{"formula": "the Σ7 (0001) twist grain boundary in hcp Hf", "xc": "r²SCAN", "remark": "not checked against measurements", "work of separation [J/m2]": 3.36}